DFT results

Within PBE, Ba₈Bi₂AsP in Amm2, #38 is found to have a formation energy of -0.78 eV per atom.

Within PET-OMat-S (machine-learned potential), Al5GaAs3I3 in Cm (remark: doubtful: it includes the strain energy of another functional's geometry) is found to have a formation energy of -0.22 eV per atom.